First-principles data

an M-phase (P21/c) ZrO2 (001) film with 6 layers of metal ions and vacuum on both sides (2×1 cell, bare, doped with 1 Nb for Zr and 1 N for O per 54 Å² cell, dopants in the outermost cation layer) was studied in r2SCAN+rVV10 (remark: not checked against measurements), where its E_sol, Nb from monoclinic NbON, monoclinic ZrO2 given off equals -0.180 eV per Nb and its Δ(E_vac,near − E_vac,far) on doping (faces near to and far from the dopants) equals -0.29 eV.